First-principles data

| Formula | Case | Method | Remark | Formation energy [eV] |
|---|---|---|---|---|
| Sb₂Se₃ | neutral vacant antimony site (VSb) (3-fold site) in a sheet, 30-atom supercell, Se-rich conditions | DFT-LDA | doubtful: it includes the strain energy of another functional's geometry | 2.0 |